crystal & space group & system & theory & remark & result \\
\hline
HfGe2O6 & C2/c & Li_i defect & r2SCAN, against HSE06's band edges & - & depth of the donor charge transition level from the CBM 1.46 eV; acceptor ionization energy 4.50 eV; distance of the deepest charge transition level from the closer band edge 1.46 eV \\
GaAl3N4 & Pm & C_N defect & r2SCAN, against HSE06's band edges & - & depth of the donor charge transition level from the CBM 4.14 eV; distance of the deepest charge transition level from the closer band edge 1.66 eV; acceptor ionization energy 1.66 eV; classical barrier for nonradiative carrier capture 2.21 eV; acceptor-related emission peak energy 2.54 eV \\
Ag2SnTe2S & Cmc2_1 & Pd_i defect & r2SCAN+rVV10, against HSE06's band edges & - & depth of the donor charge transition level from the CBM 0.49 eV; distance of the deepest charge transition level from the closer band edge 0.10 eV \\
BaSr3Ti4O12 & I4mm & Na_i defect & a hydrogen-like model (on r2SCAN's band mass) & a hydrogen-like estimate & depth of the donor charge transition level from the CBM 0.00 eV; distance of the deepest charge transition level from the closer band edge 0.00 eV \\
SrSbSe2F & P4/nmm & Cl_i defect & a hydrogen-like model (on r2SCAN+rVV10's band mass) & a hydrogen-like estimate & depth of the donor charge transition level from the CBM 0.00 eV; distance of the deepest charge transition level from the closer band edge 0.00 eV \\
YSc3O6 & Ia-3 & Sn on Y's site & r2SCAN, against HSE06's band edges & - & depth of the donor charge transition level from the CBM 1.07 eV; acceptor ionization energy 4.34 eV; distance of the deepest charge transition level from the closer band edge 1.07 eV \\
zinc-blende beryllium sulfide & F-43m & Ge_S defect & r2SCAN, against HSE06's band edges & - & depth of the donor charge transition level from the CBM 2.17 eV; acceptor ionization energy 2.35 eV; distance of the deepest charge transition level from the closer band edge 1.92 eV \\
Sr5Ge2N6 & P2_12_12_1 & Na_Sr defect & r2SCAN, against HSE06's band edges & - & depth of the donor charge transition level from the CBM 2.14 eV; distance of the deepest charge transition level from the closer band edge 0.61 eV; acceptor transition level of the dopant relative to the valence-band maximum 0.61 eV \\
Ag2In2Se3S & C2 & Ag_i defect & a hydrogen-like model (on r2SCAN+rVV10's band mass) & a hydrogen-like estimate & depth of the donor charge transition level from the CBM 0.01 eV; distance of the deepest charge transition level from the closer band edge 0.01 eV \\
wurtzite ZnS & P63mc & Fe on Zn's site & r2SCAN, against HSE06's band edges & - & depth of the donor charge transition level from the CBM 2.35 eV; acceptor ionization energy 2.90 eV; distance of the deepest charge transition level from the closer band edge 1.09 eV \\
Y3ScO6 & Ia-3 & Pd_Sc defect & r2SCAN, against HSE06's band edges & - & depth of the donor charge transition level from the CBM 3.05 eV; acceptor ionization energy 2.65 eV; distance of the deepest charge transition level from the closer band edge 2.65 eV; defect emission peak energy 1.40 eV; classical barrier for nonradiative carrier capture 0.37 eV \\
GaGeO3 & P-31m & Bi_Ge defect & r2SCAN, against HSE06's band edges & - & depth of the donor charge transition level from the CBM 1.00 eV; acceptor ionization energy 2.92 eV; distance of the deepest charge transition level from the closer band edge 1.00 eV; defect emission peak energy 1.85 eV; classical barrier for nonradiative carrier capture 0.95 eV \\
Cu2CdGeTe4 & I-42m & interstitial Ga & a hydrogen-like model (on r2SCAN+rVV10's band mass) & a hydrogen-like estimate & depth of the donor charge transition level from the CBM 0.02 eV; distance of the deepest charge transition level from the closer band edge 0.02 eV \\
InAl3N4 & Cm & Pd on Al's site & r2SCAN, against HSE06's band edges & - & depth of the donor charge transition level from the CBM 2.58 eV; acceptor ionization energy 1.86 eV; distance of the deepest charge transition level from the closer band edge 1.65 eV \\
Li4TaNb3O12 & R3 & Sn_Ta defect & r2SCAN, against HSE06's band edges & - & depth of the donor charge transition level from the CBM 4.14 eV; acceptor ionization energy 1.18 eV; distance of the deepest charge transition level from the closer band edge 1.18 eV; defect emission peak energy 2.56 eV; classical barrier for nonradiative carrier capture 1.27 eV \\
Al4SnO7 & Pmn2_1 & Zn_i defect & r2SCAN, against HSE06's band edges & - & depth of the donor charge transition level from the CBM 1.49 eV; distance of the deepest charge transition level from the closer band edge 2.22 eV \\
Hf3GeO8 & I-42m & interstitial Zn & r2SCAN, against HSE06's band edges & - & depth of the donor charge transition level from the CBM 1.78 eV; acceptor ionization energy 4.62 eV; distance of the deepest charge transition level from the closer band edge 1.78 eV \\
scheelite-type neodymium arsenate & - & C_As defect & r2SCAN+rVV10, against HSE06's band edges & 4f levels left out & depth of the donor charge transition level from the CBM 4.56 eV \\
lithiotantite (LiTa3O8) & - & Mo_Ta defect & r2SCAN, against HSE06's band edges & - & depth of the donor charge transition level from the CBM 1.71 eV; acceptor ionization energy 3.92 eV; distance of the deepest charge transition level from the closer band edge 1.71 eV \\